WRu (space group P-1)
functional: r2SCAN-L
computed VBM–CBM gap: 0.0 eV
measured: WRu (phase not stated): band gap = 0 eV (a metal, no gap)

Ga2Al2As3Sb (space group C2, no. 5)
functional: HSE06
remark: without LO-TO splitting
ω_max(Γ): 356 cm⁻¹

MgPtAgIn (space group F-43m, no. 216)
functional: PET-OMAD-S (machine-learned potential)
average volume per atom: 17 A^3/atom

Pt3AuZn2 (space group P4/mmm, no. 123)
functional: r²SCAN
D(E) averaged from about 0.4 eV below to about 0.4 eV above E_F: 0.299 states/eV per atom

SrHgAsI (space group R-3m, no. 166)
functional: PET-OMat-S+D3(BJ) (machine-learned potential)
ΔH_f: -1.0 eV/atom

Mg2SnGeAsP3 (space group P1, no. 1)
functional: PBEsol
effective mass of electrons: 0.13 m₀

CaLaZnCu (space group P3m1)
functional: r²SCAN
ρ_ph(300 K) in the ab plane: 94.27 μΩ-cm
e-ph resistivity at 300 K (I ∥ c): 60.26 μΩ-cm
λ_e-ph: 0.334
electronic mean free path ℓ at 300 K: 5.127 nm

Hf5Cd (space group P4/mmm, no. 123), [100] axis strained by +2%, remaining dimensions unchanged
functional: SevenNet-l3i5 (machine-learned potential)
strain energy: 3.269 meV per atom
σ_uniaxial (tensile > 0): 2.300 GPa

Lu2C3N6 (space group R32, no. 155), biaxially strained by +2.25% in the (10-10) plane, cell otherwise fixed
functional: r²SCAN
average nearest-neighbor distance ⟨d_NN⟩: 1.426 Å
minimum first-shell distance around N: 1.228 Å
first-shell N bond distance (max.): 1.228 Å

Nb6Mo4CoRu (space group I4/mmm, no. 139)
functional: PBEsol
average volume per atom: 16 A^3/atom

InAl3AsSb3 (space group Cm, no. 8)
functional: r2SCAN+D3(BJ)
remark: doubtful
static dielectric constant: 12

Sc3In2Al2N7 (space group R-3m, no. 166), under biaxial strain of -2% in the (0001) plane
functional: PET-OMat-S (machine-learned potential)
average volume per atom: 11 A^3/atom

MgCdZn3Te5 (space group Imm2, no. 44)
functional: rSCAN
hole effective mass (harmonic mean over directions): 0.309 m₀

Cs2RbWO3F3 (space group R3, no. 146)
functional: HSE06
remark: doubtful: it includes the strain energy of another functional's geometry
mixing enthalpy with respect to R3 Rb3WO3F3 and R3 Cs3WO3F3: -17.83 meV per atom

hexagonal zinc metatitanate, under biaxial strain of -1.2% in the (0001) plane
functional: LDA+U
average volume per atom: 10 A^3/atom

YSc2AlN4 (space group Pm, no. 6)
functional: r²SCAN
hole effective mass (harmonic mean over directions): 0.604 m₀